Calculated properties

Compound & Space group & System & Functional & Substitution energy E$_{sub}$ [eV] \\
\hline
PdPt$_{3}$Y$_{2}$Ge$_{4}$ & C222, #21 & Ni$_\text{Pt}$ defect (4-fold site), 1 out of 9 & DFT-PBEsol & 0.52 \\
rhombohedral Bi & R$\bar{3}$m, #166 & Y$_\text{Bi}$ defect, 1 out of 32 & DFT-HSE06 & -1.03 \\